First-principles data

DFT (r2SCAN) run on cubic Si [Fd-3m, No. 227], cleavage on the (311) plane, bulk interplanar distance at the cut d = 0.41 Å (remark: not checked against measurements) finished: ideal work of separation to form two surfaces relaxed with (1×1) periodicity = 3.57 J/m², rigid W_sep (both faces together, unrelaxed) = 4.55 J/m², theoretical cohesive strength for rigid-block separation = 29.3 GPa, separation δ at maximum traction = 0.8 angstrom, unrelaxed work of separation per bond broken = 2.32 eV
RPBE//rev-vdW-DF2 run on Si2Cl6 on Si-terminated tetragonal MoSi2(112) (remark: the same calculation in rev-vdW-DF2 missed its lab check) finished: ΔE_ads (negative for stable adsorption) = 0.38 eV, formation energy w.r.t. HCl(g) + SiH4(g) + H2(g) = -3.63 eV
hybrid DFT (HSE06) run on Ca/Si co-substituted wurtzite GaN with cation-site fractions of 16.7% Ca and 16.7% Si, fully relaxed, single Ga32Ca8Si8N48 SQS, single domain (remark: the same calculation in r2SCAN+rVV10 missed its lab check; functionals disagree widely) finished: piezoelectric charge constant d33 = 3.2 pm/V, d33,f piezo coefficient of a clamped thin film (c-axis direction) = 1.86 pm/V
ωB97X-D3(BJ) run on gaseous Cu(acac)(PH3), name: (acetylacetonato)(phosphine)copper finished: zero-point vibrational energy (ZPVE) = 3.825 eV
r²SCAN+rVV10 run on Pt_5 supported on bare W2N(001) with the tetragonal β-Mo2N structure, most stable structure located, not reacted with the substrate (remark: this method missed its lab check; rests on an intact structure that is metastable against reacting with the surface; the program warned about an electronic state; the slab's magnetism may be an artefact; the surface is metastable, as it has a lower form) finished: island binding energy per atom with respect to well-separated adatoms (> 0 if bound) = -0.03 eV, dissociation energy for loss of one atom as an isolated adatom = 0.49 eV, energy per atom above the bulk-metal reference = -0.45 eV, average energy per atom needed to remove all atoms of the cluster from the surface to vacuum as free atoms = 6.56 eV, binding energy relative to separate adsorbed clusters of 3 and 2 atoms (positive if bound) = 2.03 eV
HSE06 ΔSCF on r²SCAN geometries run on indium zinc oxide (amorphous, 1 In per 2 Zn), O atom (of a hydroxyl; neighbours Zn at 2.00 Å (which has 4 O), In at 2.17 Å (6 O), In at 2.24 Å (6 O); H at 1.020 Å; 1.02 Å from the defect) at interstitial H (charge +1; as a hydroxyl; nearest metals Zn at 2.3 Å, Zn at 2.4 Å, In at 2.4 Å, Zn at 2.4 Å and In at 2.8 Å) (remark: a learned potential made the glass; without the cell's charged background, about 0.2 eV higher per unit of positive charge) finished: O 1s core-level binding energy shift relative to the O average in the defect-free film = 1.22 eV
HISS run on an O vacancy with added H and F near the interface of amorphous SiO2 on amorphous InGaZnO4, 5.6 Å into the amorphous SiO2 from interface 1 (remark: one site in one model; shallow levels aren't counted) finished: charge state stable throughout the band gap of amorphous InGaZnO4 = 2 e
ωB97M-V//r²SCAN+rVV10 run on HfF4 (bulk) [C2/c], etch reaction HfF4(s) + 4 CH3OH(g) → Hf(OCH3)4(g) + 4 HF(g) (remark: only r2SCAN+rVV10 has a lab check's verdict) finished: energy change of the overall reaction per etched atom = 4.55 eV
r²SCAN+rVV10 run on vacancy-compensated Mg-doped Pca2₁ Hf0.5Zr0.5O2, Mg on 3.12% of cation sites and vacancies on 1.56% of O sites, (111)-oriented film at -2% epitaxial strain, biaxial, one Zr16Hf15MgO63 special quasirandom structure, uniform switching in which polar layers become spacers and vice versa (remark: this method missed its lab check; real films switch at far lower fields) finished: intrinsic coercive field from the maximum slope of the switching path, forward = 9.4 MV/cm, E_c,int from the path's maximum slope, backward direction = 6.2 MV/cm
DFT-PBEsol run on tetragonal (P42/nmc) ZrO2 with Sr on 3.12% of the cation sites and compensating vacancies on 1.56% of the O sites, clamped to the polar phase's (111) plane at -2% biaxial strain, in its own lowest orientation, one quasi-random Zr31SrO63 cell (remark: not checked against measurements; the tetragonal cell is distorted, and is tetragonal only on average) finished: mean electronic dielectric constant = 5.44
DFT-PBEsol run on AlN(10-10), with one NH2 on each top Al and one H on each top N, band of the antisymmetric Hf-N stretch of N bonded to two C and Hf (mixed with the rock of CH3 bonded to N; one mode per cell) at the reacting site after the step N-H* + Hf(NMe2)4 → N-Hf(NMe2)3* + HNMe2, 0.9 nm² cell (remark: not checked against measurements; the product may have lower forms; less sure, as it couples to atoms that were held) finished: IR intensity per cell from the dynamic dipole normal to the surface = 3.1 km/mol
DFT-PBEsol run on AlN, layered hexagonal, buckling suppressed by constraint, cation-site dopants Ca (16.7%) and Hf (16.7%), 0 GPa, Al32Ca8Hf8N48 quasirandom supercell, single configuration (remark: not checked against measurements) finished: energy relative to the wurtzite-type (B4) structure = 118.4 meV per formula unit